Computed values

PBEsol run on Mn3Co3Ga2N2 (Pmmm), -2% equibiaxial strain in (100) finished: density of electronic states g(E) within roughly 0.2 eV on either side of the Fermi level = 0.809 states/eV per atom, near-EF spin polarization = -0.34 %, largest local magnetic moment (spin contribution) = 1.069 μ_B, strain energy = 13.47 meV per atom, mean biaxial stress (tension positive) = -11.41 GPa